First-principles data

| Formula | Case | Functional | Remark | Result |
|---|---|---|---|---|
| clean TiN(100) | surface Ti atom (bonded to H and 5 N; 0.1 Å below the adsorbate-free surface's top heavy atom) beside intact adsorbed SiH(NMe2)3, adsorption density 0.86 nm⁻² | r²SCAN+rVV10 | - | bond distance R(Ti–H) 1.86 Å; minimum bond distance r_min(Ti–N) 2.05 Å; longest Ti–N bond 2.23 Å |
| bare (001) surface of C54-TiSi2 | surface Ti atom (bonded to H and 7 Si, and to C and Ga of the adsorbate; level with the adsorbate-free surface's top heavy atom) beside reacted GaEt3 (split into C4H10Ga (on Si and Ti) and C2H5 (on Si and Ti)), adsorption density 0.64 nm⁻² | r²SCAN+rVV10 | the thin slab distorts; the surface is metastable, as it has a lower form; other products may be lower | bond distance R(Ti–H) 2.15 Å; minimum bond distance r_min(Ti–Si) 2.52 Å; longest Ti–Si bond 2.88 Å; Ti(surface)-C(adsorbate) bond distance 2.74 Å; Ti(surface)-Ga(adsorbate) bond distance 2.89 Å |